DFT results

Calculations on AgTlSe2O8 (C2/m) with r2SCAN yield an electron effective mass of 0.43 m₀. With HISS, we obtain for Sn₂Cd₂S₃Se (Cm) an electron effective mass of 0.41 m₀. With BEEF-vdW, we obtain for K3Na2AgTe3 (Amm2) an electron effective mass of 0.17 m₀. With r2SCAN, we obtain for lutetium indium sulfide (LuInS₂) (R3m) an electron effective mass of 0.45 m₀. With SCAN+rVV10, we obtain for CaY2F8 (C2/m) (remark: doubtful: it relaxed to a cell whose proportions differ from the given one's by over 8%) an electron effective mass of 0.63 m₀. With AM05, we obtain for ZnLiNO₄ (I-4) an electron effective mass of 0.57 m₀. With PBEsol, we obtain for BaZrN2 (I-42d) (remark: doubtful) an electron effective mass of 0.40 m₀. With r2SCAN+D4, we obtain for RbK4CuO2Se (P4/mmm) an electron effective mass of 0.72 m₀.